{"formula": "Hf7Ti5N16", "sg": "Pm", "xc": "DFT (r2SCAN)", "remark": "doubtful: the cell and its end members may not have kept one structure", "energy of mixing from Hf3N4 and Ti3N4 in the Pnma structure [meV/atom]": 26.66}
{"formula": "ordered Hf₀.₂₅Ti₂.₇₅N₄", "sg": "Pm, #6", "xc": "DFT (r2SCAN)", "remark": "doubtful: the cell and its end members may not have kept one structure", "energy of mixing from Hf3N4 and Ti3N4 in the Pnma structure [meV/atom]": 7.174}